When the gas-phase reaction CH3C(O)OH + cyclo[CH2SiH2CH2SiH2] → CH3SiH2CH2SiH2OC(CH3)O (second reactant: a molecular model of a carbosilane ring of two Si; surface modeled: a low-k organosilicate) is calculated with ωB97X-D3(BJ), the reaction entropy at 298 K and 1 bar is -149.1 J/(mol K) and the zero-point contribution to the reaction enthalpy is 6.1 kJ/mol.
When gas-phase silyl group transfer between SiH3N(CH3)2 and SiHCl3 producing CH3N(CH3)SiH2SiCl3 and H2 is calculated with ωB97X-D3(BJ), the reaction entropy at 298 K and 1 bar is -45.9 J/(mol K) and the zero-point contribution to the reaction enthalpy is -13.9 kJ/mol.
We ran ωB97X-D3(BJ) on the gas-phase oxidative addition Pt(CH3)2(cod) + H2O → PtH(CH3)2(cod)(OH) (cod: 1,5-cyclooctadiene) (remark: the path may end in a higher isomer of the product) and found that its reaction entropy at 298 K and 1 bar is -147.6 J/(mol K) and its zero-point contribution to the reaction enthalpy is 9.3 kJ/mol.
When the gas-phase abstraction Ru(EtCp)2 + OH → Ru(cyclo[C(CH2CH2)CHCHCHCH])(EtCp) + H2O is calculated with ωB97X-D3(BJ), the reaction entropy at 298 K and 1 bar is 16.2 J/(mol K) and the zero-point contribution to the reaction enthalpy is -6.1 kJ/mol.
When the gas-phase ligand exchange WH2Cp2 + Al(CH3)3 → WH2(CH3)Cp + Al(CH3)2Cp is calculated with ωB97X-D3(BJ), the reaction entropy at 298 K and 1 bar is 42.8 J/(mol K) and the zero-point contribution to the reaction enthalpy is -8.7 kJ/mol.
We ran ωB97X-D3(BJ) on the gas-phase reaction Si(CH3)2(N(CH3)2)2 + Si(OH)(OSiH3)3 → Si(OH)(CH3)2(N(CH3)2) + Si(OSiH3)3(N(CH3)2) (second reactant: a molecular model of a lone silanol; surface modeled: silica) and found that its reaction entropy at 298 K and 1 bar is 0.1 J/(mol K) and its zero-point contribution to the reaction enthalpy is 1.2 kJ/mol.
We ran ωB97X-D3(BJ) on the exchange reaction RhCl(PF3)2(g) + BH3(g) → RhH(PF3)2(g) + BH2Cl(g) and found that its reaction entropy at 298 K and 1 bar is 19.2 J/(mol K) and its zero-point contribution to the reaction enthalpy is 0.5 kJ/mol.
When the gas-phase reaction Al(CH3)3 + SiH(NH2)3 → AlH(CH3)2 + Si(CH3)(NH2)3 (second reactant: a molecular model of a hydride on nitride; surface modeled: silicon nitride) is calculated with ωB97X-D3(BJ) (remark: the pair has a much lower bound form, so the molecule may stay on the site instead), the reaction entropy at 298 K and 1 bar is 1.2 J/(mol K) and the zero-point contribution to the reaction enthalpy is -1.4 kJ/mol.
We ran ωB97X-D3(BJ) on the gas-phase reaction Si(CH3)2(N(CH3)2)2 + Si(OCH3)(OSiH3)3 → Si(CH3)2(N(CH3)2)(OSi(OSiH3)3) + N(CH3)3 (second reactant: a molecular model of a methoxy group; surface modeled: silica) and found that its reaction entropy at 298 K and 1 bar is -69.9 J/(mol K) and its zero-point contribution to the reaction enthalpy is 6.0 kJ/mol.
We ran ωB97X-D3(BJ) on the gas-phase oxidative addition NbCp(CO)3 + SiH4 → NbH(SiH3)Cp(CO)3 and found that its reaction entropy at 298 K and 1 bar is -147.7 J/(mol K) and its zero-point contribution to the reaction enthalpy is 5.4 kJ/mol.
We ran ωB97X-D3(BJ) on the gas-phase protolysis NiCp2 + N2H4 → Ni(NH2NH)Cp + CpH and found that its reaction entropy at 298 K and 1 bar is 15.8 J/(mol K) and its zero-point contribution to the reaction enthalpy is 0.4 kJ/mol.
When the gas-phase activation of CH4 by Rh(acac) to give the oxidative addition product RhH(acac)(CH3) (acac: acetylacetonate) is calculated with ωB97X-D3(BJ) (remark: a ground state's spin is unsure), the reaction entropy at 298 K and 1 bar is -142.8 J/(mol K) and the zero-point contribution to the reaction enthalpy is 0.7 kJ/mol.
When gas-phase silyl group transfer between ScCl3 and Si2H6 producing Sc(SiH3)Cl2 and SiH3Cl is calculated with ωB97X-D3(BJ), the reaction entropy at 298 K and 1 bar is 22.4 J/(mol K) and the zero-point contribution to the reaction enthalpy is -1.2 kJ/mol.
We ran ωB97X-D3(BJ) on the gas-phase reaction Mo(CO)5 + SiH3OH → MoH(OSiH3)(CO)5 (second reactant: a molecular model of a lone silanol, in its smallest model; surface modeled: silica) and found that its reaction entropy at 298 K and 1 bar is -151.2 J/(mol K) and its zero-point contribution to the reaction enthalpy is -4.9 kJ/mol.
We ran ωB97X-D3(BJ) on the gas-phase abstraction pathway from Al(CH3)2Cl + H to Al(CH2)(CH3)Cl + H2 and found that its reaction entropy at 298 K and 1 bar is 15.4 J/(mol K) and its zero-point contribution to the reaction enthalpy is -6.1 kJ/mol.
When the reaction of GeCl4 with HI to form GeCl3I and HCl in the gas phase is calculated with ωB97X-D3(BJ), the reaction entropy at 298 K and 1 bar is 10.2 J/(mol K) and the zero-point contribution to the reaction enthalpy is 1.8 kJ/mol.
We ran ωB97X-D3(BJ) on vapor-phase SiCl2 insertion into a bond of CuCl producing Cu(SiCl3) and found that its reaction entropy at 298 K and 1 bar is -158.7 J/(mol K) and its zero-point contribution to the reaction enthalpy is 6.2 kJ/mol.
When the exchange reaction TaI5(g) + Si2H6(g) → TaHI4(g) + SiH3SiH2I(g) is calculated with ωB97X-D3(BJ), the reaction entropy at 298 K and 1 bar is 30.0 J/(mol K) and the zero-point contribution to the reaction enthalpy is 2.3 kJ/mol.
When the gas-phase abstraction Al(CH3CH(CH3)O)(CH3)2 + CH3 → Al(CH3CH(CH2)O)(CH3)2 + CH4 is calculated with ωB97X-D3(BJ), the reaction entropy at 298 K and 1 bar is -8.8 J/(mol K) and the zero-point contribution to the reaction enthalpy is 0.7 kJ/mol.
We ran ωB97X-D3(BJ) on the gas-phase ligand exchange Al(CH3CH(CH3)O)(CH3)2 + SiH3N(CH3)2 → Al(N(CH3)2)(CH3)2 + SiH3OCH(CH3)2 and found that its reaction entropy at 298 K and 1 bar is -16.1 J/(mol K) and its zero-point contribution to the reaction enthalpy is 1.2 kJ/mol.
When the gas-phase protolysis Ru(C2H5)Cp(CO)2 + HN(CH3)2 → Ru(N(CH3)2)Cp(CO)2 + C2H6 is calculated with ωB97X-D3(BJ), the reaction entropy at 298 K and 1 bar is -23.9 J/(mol K) and the zero-point contribution to the reaction enthalpy is -4.3 kJ/mol.
We ran ωB97X-D3(BJ) on the gas-phase protolysis CuI + CH3OH → Cu(CH3O) + HI and found that its reaction entropy at 298 K and 1 bar is -0.3 J/(mol K) and its zero-point contribution to the reaction enthalpy is -15.7 kJ/mol.
We ran ωB97X-D3(BJ) on the bimolecular gas-phase abstraction step CH3 + TaBr5 → CH3Br + TaBr4 and found that its reaction entropy at 298 K and 1 bar is 21.2 J/(mol K) and its zero-point contribution to the reaction enthalpy is 17.6 kJ/mol.
We ran ωB97X-D3(BJ) on the gas-phase ligand exchange AlCl3 + AlH3 → AlHCl2 + AlH2Cl and found that its reaction entropy at 298 K and 1 bar is 21.1 J/(mol K) and its zero-point contribution to the reaction enthalpy is 3.1 kJ/mol.